Within transition-state theory on optB88-vdW//r2SCAN+rVV10, the reaction O-H* + Ru(tmm)(CO)3 → O-Ru(CO)3(tmm·H)* (Ru(tmm)(CO)3 = tricarbonyl(trimethylenemethane)ruthenium) at a full inhibitor layer of (dimethylamino)trimethylsilane (bound by SiMe3(NMe2) + H* → SiC3H9* + C2H7N; 2.5 per nm²), less one molecule per cell, on disordered RuO2 layer on Ru(0001), with 3.8 OH per nm² (a model of ruthenium's native oxide) (1.57 nm² cell, gas at 10 Pa) (remark: not checked against measurements; its electronic state is in doubt; one patch of a glass that a learned potential made; other bonds change too; the product can fall back, so it assumes a further step that takes 1 s; with estimated vibrations) is found to have a log₁₀ of the net reaction rate per surface site (s⁻¹) at 150 °C, side reactions ignored of -12.3, a log₁₀ of the net reaction rate per surface site (s⁻¹) at 250 °C, side reactions ignored of -12.7 and a log₁₀ of the net reaction rate per surface site (s⁻¹) at 350 °C, side reactions ignored of -12.9.
A Zn atom (bonded to 4 O; 2.96 Å from the defect) at an O vacancy holding one H (charge -1; as H on metal; the missing O was bonded to 2 In and 1 Ga; nearest metals Ga at 1.7 Å, In at 2.6 Å, Ga at 3.2 Å, Zn at 3.3 Å and In at 3.5 Å) in low-density amorphous InGaZnO4 (4.75 g/cm³) was studied in LAK on r2SCAN geometries (remark: such values missed their lab check; a learned potential made the glass; it may ionize in a larger cell; metals trap two of the electrons, and in HSE06 such forms are almost never as stable as charge +1), where its ⁶⁷Zn quadrupole coupling constant (C_Q) equals 15.8 MHz.
a ferroelectric Pca2_1 Hf0.5Zr0.5O2(001) film sandwiched between W(110) electrodes under short-circuit conditions (8 cation planes thick, ordered alloy, bcc W strained to fit the film, abrupt single-domain model, polarization counted from cubic fluorite, with 1 O removed for each outermost cation at its top interface, polarized toward the top interface) was studied in r2SCAN+rVV10 (remark: not checked against measurements), where its out-of-plane polarization at the film center normalized to the bulk value equals 81 %.
the aqueous cleavage of the Sn-O bond of Sn(OH)3-OSn(OH)3 (a cluster model of SnO2) by F⁻ (2 further explicit waters, etchant at 1 mol/L, a path on which the metal first binds the new group) was studied in ωB97M-V/SMD//B3LYP-D4 (remark: this method missed its lab check; the metal has fewer neighbors than in many solids, so may react far more easily than its film; the metal may hold too few waters; ωB97M-V's barriers on metals are below measured ones; forms with a further bridge, which can be much lower, were left out), where its ΔG‡(25 °C, largest rise from reactants or any earlier minimum) equals 44.8 kJ/mol and its log10 of the Eyring rate constant per bond (s⁻¹) at 25 °C and 1 M etchant equals 4.9.
Within PBE0-D3(BJ)/SMD//B3LYP-D4, the aqueous cleavage of the Si-Si bond of SiH(OH)-SiH2 in the ring SiH(OH)(SiH2)3 (a cluster model of amorphous silicon) by HF2⁻ (3 additional explicit water molecules, 1 M etchant, associative mechanism) (remark: this method missed its lab check) is found to have a ΔG‡(25 °C, largest rise from reactants or any earlier minimum) of 50.3 kJ/mol and a log10 of the Eyring rate constant per bond (s⁻¹) at 25 °C and 1 M etchant of 4.0.
the gas-phase reaction Ca(allyl)2 → Ca(allyl) + allyl was studied in r2SCAN-D4//PBE0-D3(BJ) (remark: not checked against measurements), where its reaction enthalpy for bond cleavage at 298 K equals 239.4 kJ/mol.
Within r2SCAN+rVV10//rev-vdW-DF2, MoCl5/MoSi2(10-11) (hexagonal phase, Si termination) (remark: the same calculation in rev-vdW-DF2 missed its lab check on binding energies; the surface itself rearranges) is found to have a Gibbs adsorption energy within the harmonic approximation at 200 °C and 10 Pa of -1.96 eV, a Gibbs adsorption energy within the harmonic approximation at 300 °C and 10 Pa of -1.66 eV and a Gibbs adsorption energy within the harmonic approximation at 400 °C and 10 Pa of -1.36 eV.
Within r2SCAN+rVV10, the band of the Mo-O stretch of O bonded to Al and Mo (mixed with the bend of OH bonded to two Al; one mode per cell) at the reacting site after the step O-H* + MoCl5 → O-MoCl4* + HCl on hydroxylated α-Al2O3(0001) slab bearing 15.3 bridging OH per square nanometer of surface (1.4 nm² supercell) (remark: not checked against measurements; the product may have lower forms) is found to have an IR intensity per cell with the field normal to the surface of 100 km/mol.
Within r²SCAN, an O atom (bonded to 2 In and 1 Ga; to 2 In, 1 Ga and 1 Zn without the defect; 2.27 Å from the defect) at an O vacancy (charge +2; the missing O was bonded to 2 In, 1 Ga and 1 Zn; nearest metals Zn at 2.0 Å, In at 2.3 Å, In at 2.4 Å, Ga at 2.5 Å and Ga at 2.7 Å) in amorphous In-Ga-Zn oxide (In:Ga:Zn = 4:2:3) (remark: such values missed their lab check; a learned potential made the glass) is found to have a ¹⁷O NMR quadrupolar coupling parameter C_Q of 5.18 MHz and an EFG tensor asymmetry of 0.26.
Within rev-vdW-DF2, an ordered monolayer of the thiol C10H5F17S (R-SH → RS* + ½ H2, R = 1H,1H,2H,2H-perfluorodecyl) on unmodified gold (111) (molecular coverage 3.43 nm⁻², 1 per periodic cell) (remark: this kind of calculation missed its lab check; without the metal adatoms that real thiolates bind; such changes were mostly too negative; without the herringbone reconstruction) is found to have a Φ_coated − Φ_uncoated of -0.13 eV.
perovskite SrTiO3 with 2 interstitial H and 1 Sr vacancy in 8 formula units (lowest arrangement found, stress-free, space group Pm) was studied in DD-PBE0 on r2SCAN+rVV10 geometries (remark: not checked against measurements), where its calculated band gap equals 3.63 eV.
Within dielectric-dependent range-separated hybrid r2SCAN, a single-atom H adsorbate on free-standing puckered GeS monolayer (remark: one charge is never the lowest in HSE06 (negative U); such values missed their lab check) is found to have an E(+/0) - E_VBM of 2.11 eV, an E_CBM - E(+/0) of 1.35 eV, a Fermi-level position of the +1/0 charge-state transition, with the vacuum level as zero of -4.03 eV, an E(0/−) - E_VBM of 1.71 eV, an E_CBM - E(0/−) of 1.75 eV and a Fermi-level position of the 0/-1 charge-state transition, with the vacuum level as zero of -4.43 eV.
a free-standing (101) slab of tetragonal (P42/nmc) ZrO2 with 6 cation layers (indexed on a 3.6 × 3.6 × 5.2 Å cell, bare, doped with 1 La for Zr and 1 interstitial H per 45 Å² cell, dopants in the outermost cation layer) was studied in PBEsol on r2SCAN+rVV10 geometries (remark: not checked against measurements), where its dopant solution energy (H2O and hexagonal La2O3 consumed, monoclinic ZrO2 formed) equals -2.198 eV per La and its change in vacuum-level offset upon doping (face nearer the dopants minus far face) equals -1.15 eV.
Within harmonic transition-state theory on optB88-vdW//rev-vdW-DF2, the reaction CoH(PF3)* → Co(PF3)* + H* on Al/Co-terminated CoAl(110) (remark: the same calculation in rev-vdW-DF2 missed its lab check on barriers; a ligand is bound by another atom than usual; the program warned about an electronic state) is found to have a log10 k_fwd (s⁻¹) at 200 °C of 12.2, a log10 k_fwd (s⁻¹) at 300 °C of 12.5 and a log10 k_fwd (s⁻¹) at 400 °C of 12.7.
Within r2SCAN-D4//ωB97X-D3(BJ), the dissociative attachment process e + CaH2 → H⁻ + CaH in the gas phase (remark: not checked against measurements) is found to have a minimum energy thermochemically required for the reaction at 0 K of 1.77 eV.
the reaction MoH2(Cp)* → MoH(Cp)* + H* on Mo(111) was studied in harmonic transition-state theory on optB88-vdW//rev-vdW-DF2 (remark: the same calculation in rev-vdW-DF2 missed its lab check on barriers), where its log10 k_fwd (s⁻¹) at 200 °C equals 12.0, its log10 k_fwd (s⁻¹) at 300 °C equals 12.2, its log10 k_fwd (s⁻¹) at 400 °C equals 12.4 and its lg(k_rev/s⁻¹) at 300 °C, site-normalised, unit coverages equals 10.6.
the gas-phase dissociative ionization e⁻ + SiMe2(SH) → SiMe(SH)⁺ + CH3 + 2 e⁻ was studied in CCSD(T)//ωB97X-D3(BJ) (remark: not checked against measurements), where its minimum energy thermochemically required for the reaction at 0 K equals 10.46 eV.
Within r²SCAN, O vacancy in the vicinity of the a-InGaZnO4/a-HfO2 interface (site in the amorphous InGaZnO4 film, 2.7 Å off interface 1, bonds to 1 gallium, 1 indium and 1 zinc) (remark: one site in one model; one charge is only metastable; the glass itself may hold the carrier; a lower structure may be missing; the same calculation in HSE06 missed its lab check) is found to have an Et − Ev (+2/+1), a-InGaZnO4 of 2.06 eV and an Et − Ev (+2/0), a-InGaZnO4 of 1.83 eV.
an O vacancy near the interface of amorphous SiO2 on monolayer MoS2 (2.5 Å into the amorphous SiO2 from interface 1, total charge 0, reaction: Si-Si + H2O → Si-OH + H-Si) was studied in HSE06+D3(BJ) + transition-state theory with a kT/h prefactor (remark: one path at one site in one model; the reactants have a lower arrangement; not checked against measurements), where its common logarithm of the forward rate coefficient in s⁻¹, with zero-point correction, at 125 °C equals 1.3 and its common logarithm of the forward rate coefficient in s⁻¹, with zero-point correction, at 400 °C equals 6.3.
Within HSE06 on r2SCAN geometries, an O atom (bonded to 3 In; 3.95 Å from the defect) at interstitial H (charge +1; as a hydroxyl; nearest metals In at 2.6 Å, In at 2.7 Å, In at 2.8 Å, In at 2.9 Å and In at 3.1 Å) in In2O3 in the amorphous phase (remark: such values missed their lab check; a learned potential made the glass) is found to have a ¹⁷O NMR quadrupolar coupling parameter C_Q of 4.11 MHz.
Within r2SCAN-D4//PBE0-D3(BJ), the gas-phase reaction Ti(SiH3)(NMe2)3 → Ti(NMe2)3 + SiH3 (remark: not checked against measurements) is found to have a reaction enthalpy for bond cleavage at 298 K of 242.1 kJ/mol.
Within transition-state theory on optB88-vdW//r2SCAN+rVV10, the reaction RuO4 → RuO3* + O* at a full inhibitor layer of 2,2,6,6-tetramethyl-3,5-heptanedione (enol) (bound by Hthd → C11H19O2* + ½ H2; 1.9 per nm²) on bare Ru(0001) (1.57 nm² cell, gas at 10 Pa) (remark: not checked against measurements; from a constrained structure, not a true saddle; other bonds change too; the inhibitors move aside, over an unknown barrier; the top may be a constrained point on the way into the layer; with estimated vibrations) is found to have a common logarithm of the rate coefficient for the reverse process (per second) at 250 °C of -27.2.
Hg3NbF6 (space group P-31m, trigonal) (structure optimized with r2SCAN) was studied in HSE (remark: without dispersion, so weakly bound layers or chains may lie too far apart), where its mean Fermi velocity vF equals 18.1 ×10⁵ m/s.
gaseous AlBr3(thf) (name: tribromo(tetrahydrofuran)aluminium) was studied in ωB97X-D3(BJ), where its Hirshfeld charge on Al equals 0.34 e, its Hirshfeld q_min(Br) equals -0.23 e, its highest net charge on an individual bromine atom from Hirshfeld population analysis equals -0.22 e and its Hirshfeld charge on the tetrahydrofuran ligand equals 0.34 e.
Within RPBE-D3//r2SCAN+rVV10, N,N'-diisopropyl-N'',N''-dimethylguanidine adsorbed on α-cristobalite SiO2(101) with 4.9 single silanols per nm² (coverage 0.61 per nm², intact) (remark: the same calculation in r2SCAN+rVV10 missed its lab check; at best metastable, as a reacted form is lower in r2SCAN+rVV10) is found to have an E_slab+ads − E_slab − E_ads,free of -1.16 eV.
Within DD-r2SCAN, a hafnium vacancy (V_Hf) in HfO2 (hafnium oxide) (space group Pca21, orthorhombic) (spin magnetic moments of 0 and 1 μB in charge states -2 and -3, respectively, metastable in charge state -2) (remark: a lower electronic state was found; one charge is never the lowest (negative U); such values missed their lab check) is found to have an E_rel (q = -2, from the q = -3 geometry) of 2.33 eV and an E_rel (q = -3, from the q = -2 geometry) of 4.83 eV.
Tin incorporated on the lead sublattice (Sn_Pb) in Pb2ZrTiO6 (PZT 50/50) (space group R3m, rhombohedral) (Wyckoff 3a site with 9 O neighbours, mean distance 2.77 Å, chemical potentials set to the elemental phases) was studied in rev-vdW-DF2 with HSE06 band edges (remark: not checked against measurements), where its defect formation energy with EF halfway between the VBM and CBM equals 0.08 eV and its favored charge state for the Fermi level at the gap center equals 0.00 e.
gaseous WCl5(NHMe) (name: pentachloro(methylamido)tungsten) was studied in ωB97X-D3(BJ), where its shortest distance from the central tungsten atom to a ligand chlorine atom equals 2.276 Å, its longest W(center)–Cl(ligand) distance equals 2.307 Å, its interatomic distance d(W-N) equals 1.926 Å, its narrowest Cl–W–Cl angle equals 85 degrees, its θ_max(Cl–W–Cl) equals 171 degrees and its smallest angle between W–Cl and W–N bonds at the same W atom equals 84 degrees.
The reaction Hf(NEtMe)4 → C12H31HfN4* + H* (by C-H scission; Hf(NEtMe)4 = tetrakis(ethylmethylamido)hafnium) at a full inhibitor layer of bis(dimethylamino)dimethylsilane (bound by SiMe2(NMe2)2 → SiC4H12N* + C2H6N*; 1.3 per nm²), less one molecule per cell, on bare W(110) slab (10 Pa gas pressure, 1.48 nm² cell) was studied in transition-state theory on rev-vdW-DF2//r2SCAN+rVV10 (remark: not checked against measurements; with estimated vibrations), where its Arrhenius Ea of the reaction from the adsorbed state at 250 °C equals 0.37 eV, its base-10 logarithm of the unimolecular rate constant from the adsorbed state in s⁻¹ at 250 °C equals 9.6, its common logarithm of the rate coefficient for the reverse process (per second) at 250 °C equals 2.8 and its log10 of the reactive uptake coefficient at 250 °C equals 0.0.
an isolated Co⁰–Sb⁰ atom pair (lowest potential curve found, separated-atom asymptote set to zero) was studied in scalar-relativistic PBE0 (remark: not checked against measurements), where its E_int at R = 0.3 Å equals 8596.7 eV, its E_int at R = 0.35 Å equals 5798.5 eV, its E_int at R = 0.4 Å equals 4046.8 eV, its E_int at R = 0.45 Å equals 2919.6 eV, its E_int at R = 0.5 Å equals 2097.2 eV and its E_int at R = 0.6 Å equals 1114.5 eV.
gaseous Cr(PF3)2⁺ (cation of: bis(trifluorophosphine)chromium) was studied in ωB97M-V//ωB97X-D3(BJ), where its 2S+1 (ground state) equals 6.
Within rev-vdW-DF2, the band of the scissor of BH2 bonded to two Ge (one mode per cell) at the reacting site after the step BH3(g) + H* → BH2* + H2(g) (at a surface Ge atom next to Ge) on hydrogen-terminated Si(001) 2×1 surface (2.4 nm² supercell) (remark: the product may have lower forms) is found to have a ν̃_harm of 1056 cm⁻¹.